Simulation summary

ωB97M-V//r²SCAN+rVV10 gives the etch step (*O)3Si(OH) + SF4(g) → (*O)3SiF + SF3(OH)(g) (SF4 replacing OH) on amorphous SiO2 with 4.1 OH per nm² (at a site where one Si atom starts bonded to O at 1.59, O at 1.61, O at 1.64, O at 1.65 Å, 1.45 nm² cell) (remark: not checked against measurements; one patch of a glass that a learned potential made; one site of one small amorphous model; the surface is metastable, as it has a lower form) an E_ads of the reactant prior to reaction (more negative = stronger binding) of -0.47 eV, a reaction energy from the separated reactants to the separated products of -0.38 eV, a best-site net reaction energy including product desorption, relative to the separated reactants of -0.56 eV and a ΔE from separated reactants to adsorbed products, prior to desorption of -0.60 eV.
HSE06 on r²SCAN+rVV10 geometries predicts that a substrate-free HfO₂ film with a thickness of 8 cation layers, cut parallel to the (010) plane of the polar Pca21 crystal (polar axis [001], H₂O-covered surfaces (2 H₂O/26 Å² each)) (remark: this method missed its lab check; sensitive to the arrangement of H; the k-mesh can miss a band edge) has a mean bulk-based ionization potential (IP) of the top and bottom surfaces of 8.05 eV.
r²SCAN predicts that an O atom (bonded to 1 In, 1 Ga and 2 Zn; 3.40 Å from the defect) at an O vacancy holding one H (charge +1; as H on metal; the missing O was bonded to 2 In and 2 Zn; nearest metals In at 2.0 Å, Zn at 2.2 Å, Zn at 2.2 Å, In at 2.6 Å and Zn at 3.2 Å) in amorphous InGaZnO₄ (remark: such values missed their lab check; a learned potential made the glass) has a ¹⁷O quadrupole coupling constant (C_Q) of -3.08 MHz and a quadrupolar asymmetry of 0.36.
PBE0-D3(BJ)//ωB97X-D3(BJ) gives gaseous MoO2(OEt)⁻ (singlet, anion of: ethoxodioxomolybdenum) a singlet–triplet electronic energy gap (E_T − E_S) of 0.12 eV.
HSE06 (partly with r²SCAN force constants) + T-matrix and Boltzmann transport gives Ga on Ge's site in rutile GeO2 (P42/mnm) (charge -1, no free-carrier scattering, 1e20 defects/cm³) (remark: the same calculation in r2SCAN missed its lab check on dopants that give free carriers; the defect's scattering is probably a little low) an average inverse phonon lifetime due to defects at 1.5 THz of 0.026 ns⁻¹, an average inverse phonon lifetime due to defects at 2 THz of 0.079 ns⁻¹, an average inverse phonon lifetime due to defects at 3 THz of 0.53 ns⁻¹, an average inverse phonon lifetime due to defects at 4 THz of 4.5 ns⁻¹, an average inverse phonon lifetime due to defects at 6 THz of 19 ns⁻¹ and an average inverse phonon lifetime due to defects at 8 THz of 24 ns⁻¹.
GGA-PBEsol predicts that the (5 5 -2) surface of Mo (Im-3m) (unreconstructed, vicinal to (110)) (remark: not checked against measurements) has a work function of 4.2 eV.
r²SCAN+rVV10 predicts that the reaction Si-H + NH3 → Si-NH2 + H2 of one molecule with one Si-H bond in Si₃₆N₂₂C₂₈H₅₄ model of a-SiCN:H at 39 at% H (at one 1.49 Å bond picked for a low product, with the attacked Si bonded to 1 H, 2 N and 1 C, and the leaving H to 1 Si, before the molecule comes) (remark: the glass is a bond-switching model) has a partial charge of the attacked silicon from Bader analysis of 2.91 e and a leaving H Bader charge of -0.68 e.
r²SCAN+rVV10 gives a surface Ru atom (bonded to 9 Ru, and to C of the adsorbate; 0.1 Å above the adsorbate-free surface's top heavy atom; one of 2 alike) beside reacted GaEt3 (split into C2H5Ga (on Ru) and 2 × C2H5 (on Ru)) on Ru(0001) (clean surface) (surface concentration Γ = 0.99 nm⁻²) (remark: other products may be lower) a smallest bond length d(Ru–Ru) of 2.59 Å, a longest Ru–Ru bond length of 2.76 Å and a Ru–C bond length to the adsorbate of 2.18 Å.
rev-vdW-DF2//r²SCAN+rVV10 gives the reaction Si3H8(g) → Si2H5* + SiH3* (dissociative adsorption) at the two atoms of the upper terrace's last dimer (bare Si and bare Si) on Si(001)-(2×1):H surface with SB steps of the rebonded type, bare only at the reaction site (surface cell area 4.73 nm²) (remark: not checked against measurements) an adsorption energy before reaction, E(adsorbed) − E(separated) of -0.52 eV and a reaction energy relative to the separated reactants of -2.47 eV.
r²SCAN ΔSCF on r²SCAN+rVV10 geometries predicts that an O atom (in CH3O2S; bonded to S, and to 2 Co of the surface) of reacted MeSO3H (split into CH3O2S (on Co) and OH (on Co)) on Co(0001) (clean surface) (surface concentration Γ = 1.19 nm⁻²) (remark: not checked against measurements; other products may be lower) has a core-level O 1s binding-energy shift (relative to O bonded to S in gaseous MeSO3H, after adding the adsorbate-free surface's work function) of -2.42 eV, an initial-state part of the O 1s shift (relative to O bonded to S in gaseous MeSO3H, after adding the adsorbate-free surface's work function) of 1.28 eV and a final-state (screening) part of the O 1s shift (relative to O bonded to S in gaseous MeSO3H, after adding the adsorbate-free surface's work function) of -3.70 eV.
HSE06-D3//r²SCAN+rVV10 predicts that SiH₃Cl adsorbed on the clean anatase TiO₂(101) surface (coverage 0.86 per nm², reacted: split into SiH3 (on O) and Cl (on Ti), 1 Si-Cl bond opened) (remark: not checked against measurements; other products may be lower) has a ΔE_ads, reactive, from the gas phase (exothermic < 0) of -1.33 eV.
RPBE ΔSCF on r²SCAN+rVV10 geometries predicts that a C atom (bonded to 2 H and 2 C) of intact adsorbed EtCOOH on NiSi(010) (clean surface, Pnma indexing, b = shortest axis) (surface concentration Γ = 0.89 nm⁻²) (remark: not checked against measurements; the thin slab distorts; the surface is metastable, as it has a lower form; at best metastable, as a reacted form is lower; a bond of the surface opens) has a core-level C 1s binding-energy shift (relative to C bonded to 2 H and 2 C in gaseous EtCOOH, after adding the adsorbate-free surface's work function) of -2.02 eV.
binary-encounter-Bethe (BEB) theory on Hartree-Fock orbitals with an ωB97M-V threshold predicts that gaseous Mg(SH)2 (name: bis(sulfanyl)magnesium) (remark: not checked against measurements) has an electron-impact ionisation rate coefficient for Maxwellian electrons at kT = 2 eV of 5.6e-16 m³/s, an electron-impact ionisation rate coefficient for Maxwellian electrons at kT = 3 eV of 4.1e-15 m³/s, an electron-impact ionisation rate coefficient for Maxwellian electrons at kT = 5 eV of 2.3e-14 m³/s and an electron-impact ionisation rate coefficient for Maxwellian electrons at kT = 10 eV of 9.9e-14 m³/s.
ωB97M-V//PBE0-D3(BJ) predicts that the gas-phase reaction Ta(OtBu)5 + H2O → Ta(OH)(OtBu)4 + tBuOH (remark: not checked against measurements; the saddle lies below the separated products; the reactants first form a complex; the barrier from the reactants' complex may be much higher) has an enthalpy of activation at 298 K (one step, relative to separated reactants) of -23.9 kJ/mol, a Δ‡G (one step, 298 K, 1 bar, from separated reactants) of 27 kJ/mol, a Δ‡G (one step, 500 K, 1 bar, from separated reactants) of 61 kJ/mol and a Δ‡G (one step, 700 K, 1 bar, from separated reactants) of 94 kJ/mol.
RPBE gives Si substituting for Mo at the asymmetric 60° grain boundary (-9 3 4)/(-5 -1 20) in C11b MoSi2 (lowest arrangement found, 3.32 antisite atoms per nm²) (remark: not checked against measurements; a lower structure may exist) a ⟨E_seg⟩ per antisite atom (bulk MoSi₂ substitutional reference, negative if bound) of -3.35 eV.
RPBE//rev-vdW-DF2 predicts that the reaction Rh(acac)(cod)* → Rh(cyclo[CH2CH2CHCHCH2CHCHCH])(acac)* + H* on Rh(111) precovered with 10.2 Si per nm² (1.57 nm² cell, acac: acetylacetonate, cod: 1,5-cyclooctadiene) (remark: the barrier may be far too high, as the path may not begin at the reactant's lowest pose; the surface itself rearranges; only an estimate, as no saddle converged; it binds differently on the clean surface) has a change in transition-state energy from the clean surface, with both energies relative to the gas of -1.41 eV.
LAK on r²SCAN geometries predicts that an In atom (bonded to 6 O; 2.72 Å from the defect) at interstitial H (charge -1; as a hydroxyl; nearest metals In at 2.6 Å, Zn at 2.6 Å, In at 2.7 Å, In at 2.8 Å and Zn at 2.9 Å) in amorphous mixed oxide of indium, gallium and zinc in the atomic proportions 10:1:1 (remark: such values missed their lab check, which had only other elements; a learned potential made the glass; it may ionize in a larger cell; metals trap two of the electrons, and in HSE06 such forms are almost never as stable as charge +1) has a ¹¹⁵In NQCC (C_Q) of 179 MHz.
PBEsol at r²SCAN's lattice gives a complex of interstitial H and interstitial H (Hᵢ–Hᵢ) in zincblende SiGe (F4̄3m, no. 216) (an ordered alloy, charge 0, C2v symmetry) a H-H bond distance at the defect in a 64-site cell with one k-point of 0.798 Å.